the aqueous cleavage of the Si-O bond of Si(OH)3-OSiH3 (a cluster model of SiO2) by H3PO4, 3 further explicit waters, etchant at 1 mol/L, associative path
functional: PBE0-D3(BJ)/SMD//B3LYP-D4
remark: this method missed its lab check
Gibbs free energy of association of the separated reactants into the reactant complex at 25 °C: 7.2 kJ mol⁻¹

reactant complex of the gas-phase ligand exchange Ti(N(CH3)2)3Cp + AlH3 → TiH(N(CH3)2)3 + AlH2Cp, in the singlet electronic state
functional: r²SCAN-D4//ωB97X-D3(BJ)
remark: not checked against measurements
ΔH(298 K) relative to separated reactants: -120.7 kJ mol⁻¹

MoBr<sub>4</sub>(ads) on Mo<sub>3</sub>Si(110) with Si termination and a precoverage of 17.7 Si/nm², in-plane cell area 1.35 nm²
functional: rev-vdW-DF2
remark: the surface itself rearranges; the search may have missed a lower arrangement of the layer
q<sub>Bader</sub>(ads): -1.22 e
change in work function due to adsorption: 0.50 eV
harmonic ν<sub>max</sub> of the adsorbate: 255 1/cm

gaseous GaMe(AsH3), name: (arsine)(methyl)gallium
functional: binary-encounter-Bethe (BEB) theory on Hartree-Fock orbitals with an ωB97M-V threshold
remark: this method missed its lab check
peak value of the total electron ionisation cross-section Q<sub>ion</sub>: 12.0 Å²

amorphous In2O3, In atom (bonded to 6 O at 2.06 to 2.44 Å) (the lower in coupling of 2 such), defect-free, quenched sample 6
functional: r2SCAN
remark: such values missed their lab check, which had only other elements; a learned potential made the glass
quadrupole coupling constant C_Q of ¹¹⁵In: -217 MHz
quadrupolar asymmetry parameter η<sub>Q</sub>: 0.56

ferroelectric o-phase (Pca21) HfO<sub>2</sub> (111) layer between two grounded Ru (0001) contacts, 6 cation planes thick, hcp Ru strained to fit the film, abrupt single-domain model, polarization counted from cubic fluorite, with 1/2 N added for each outermost cation at its top interface, polarized toward the top interface
functional: LDA on r²SCAN+rVV10 geometries
remark: the same calculation in HSE06 missed its lab check
electron injection barrier at the electrode from which the polarization points away: 1.80 eV
n-type Schottky barrier with polarisation pointing towards the interface: 2.11 eV
hole injection barrier at the electrode from which the polarization points away: 2.51 eV
hole Schottky barrier height with polarization pointing toward the interface: 2.20 eV

clean InP(110), Cl atom (bonded to In of the surface) of reacted SiCl4 (split into Cl3Si (on P) and Cl (on In)), θ = 0.68 nm⁻²
functional: PBEsol ΔSCF on r²SCAN+rVV10 geometries
remark: not checked against measurements; other products may be lower
ΔBE(Cl 2p3/2) vs. Cl bonded to Si in SiCl<sub>4</sub>(g): -4.10 eV

amorphous gallium zinc oxide with an atomic Ga:Zn ratio of 2:1, Ga atom (bonded to 4 O; 3.74 Å from the defect) at an O vacancy (charge 0; the missing O was bonded to 2 Ga and 1 Zn; nearest metals Ga at 1.5 Å, Ga at 1.6 Å, Zn at 3.3 Å, Ga at 3.3 Å and Ga at 3.5 Å)
functional: HSE06 on r²SCAN geometries
remark: such values missed their lab check; a learned potential made the glass
⁷¹Ga quadrupolar coupling constant C_Q: -13.0 MHz

Si–N bond cleavage in the silicon nitride cluster model Si(NHSiH<sub>3</sub>)<sub>2</sub>(NH<sub>2</sub>)-NHSiH<sub>3</sub> by HF with HCl in aqueous solution, 3 additional explicit water molecules, 1 M preassociated etchant, associative pathway
functional: LC-ωPBE-D3(BJ)/SMD//B3LYP-D4
remark: this method missed its lab check
G<sub>rel</sub> of the 3rd TS (Si-N bond-breaking step, T = 25 °C, zero at isolated reactants): -52.0 kJ mol⁻¹
Gibbs energy ΔG of the post-reactive complex relative to the reactants at infinite separation (25 °C): -106.0 kJ mol⁻¹

β-Si<sub>3</sub>N<sub>4</sub>(0001) functionalized with 6.0 NH<sub>2</sub> and 6.0 NH per square nanometer, reaction Si-N-H* + AlMe3 → Si-N-AlMe2* + CH4 (next cycle's ligand exchange; following N-H* + SiCl4 → N-SiCl3* + HCl and then N-SiCl3* + NH3 → N-SiCl2(NH2)* + HCl and then N-SiCl2(NH2)* + NH3 → N-SiCl(NH2)2* + HCl and then N-SiCl(NH2)2* + NH3 → N-Si(NH2)3* + HCl; the grafted Si is bonded to one NH of the surface), in-plane supercell area of 1.50 nm²
functional: transition-state theory on r²SCAN+rVV10
remark: this method missed its lab check on barriers
log10 of the gas-surface reaction rate per available site (s⁻¹) at a reactant partial pressure of 1 Torr and 400 °C: 2.4
log10(k/s⁻¹) from the adsorbed state at 100 °C: -3.2
log10(k/s⁻¹) from the adsorbed state at 200 °C: 0.0
log10(k/s⁻¹) from the adsorbed state at 300 °C: 2.0
log10(k/s⁻¹) from the adsorbed state at 400 °C: 3.5

O monovacancy near the interface of HfO<sub>2</sub>-capped, Ga-terminated GaAs(001), 0.4 Å into the amorphous HfO2 from interface 2, the lower cation-terminated (001) face of GaAs against HfO2, at a site bonded to 2 Ga + 1 Hf
functional: TASK
remark: one site in one model; one charge is only metastable; a lower structure may be missing; the same calculation in HSE06 missed its lab check
E(+2/0) − E<sub>V</sub>, with E<sub>V</sub> of GaAs: -0.10 eV

α-cristobalite SiO2(101) with 4.9 single silanols per nm², N atom (in C2H7Cl2HfN2; bonded to H, N and Hf) of the adsorbed product of the step O-HfCl3* + Me2NNH2 → O-HfCl2(NHNMe2)* + HCl (earlier: HfCl4 binds at O-H and loses Cl as HCl), coverage 0.61 per nm²
functional: HSE06 ΔSCF on r²SCAN+rVV10 geometries
remark: not checked against measurements; the product may have lower forms
core-level N 1s binding-energy shift (relative to N bonded to 2 H and N in gaseous Me2NNH2): -1.44 eV

OsAl (space group Pm-3m, #221), Pt in solid solution, rich limits from the elemental reference phases or the onset of spontaneous vacancy formation, neglecting secondary compound phases
functional: r2SCAN
remark: this method missed its lab check; this route is in doubt
activation energy for Os-vacancy-mediated diffusion at equilibrium under Os-rich conditions, referenced to the most stable site: 4.36 eV
activation energy for Al-vacancy-mediated diffusion at equilibrium under Os-rich conditions, referenced to the most stable site: 8.56 eV
activation energy for Os-vacancy-mediated diffusion at equilibrium under Al-rich conditions, referenced to the most stable site: 3.48 eV
activation energy for Al-vacancy-mediated diffusion at equilibrium under Al-rich conditions, referenced to the most stable site: 11.22 eV

a-InGaZnO (In:Ga:Zn = 1:2:1), Ga atom (bonded to 4 O; 3.28 Å from the defect) at interstitial H (charge -1; as a hydroxyl; nearest metals In at 2.7 Å, In at 2.9 Å, Ga at 3.1 Å, Ga at 3.2 Å and In at 3.2 Å)
functional: r2SCAN
remark: not checked against measurements; a learned potential made the glass; metals trap two of the electrons, and in HSE06 such forms are almost never as stable as charge +1; includes a lasting rearrangement of the glass; without the cell's charged background, about 0.2 eV higher per unit of positive charge; with the core hole its sign may differ
initial-state contribution to the Ga 1s binding energy shift from the average over Ga atoms in the defect-free film: 0.14 eV
initial-state gallium 1s core-electron binding energy minus that of the same atom without the defect: -0.14 eV

amorphous GeSe2, reaction Ge-Se + H2O → Ge-OH + H-Se of one molecule with one Ge-Se bond, at one 2.4 Å bond picked as typical, with the attacked Ge bonded to 4 Se, and the leaving Se to 2 Ge at an angle of 101° to the bond
functional: rev-vdW-DF2 on r²SCAN+rVV10 geometries
remark: not checked against measurements; a learned potential made the glass
relative energy ΔE of the reactant complex (free gas + empty glass = 0): -0.37 eV

ZrCl4 adsorbed on fluorinated MgO(111), with 13.1 bridging F per nm², coverage 1.09 per nm², intact
functional: ωB97M-V//r²SCAN+rVV10
remark: not checked against measurements
adsorption energy E<sub>ads</sub> (negative = exothermic): -0.40 eV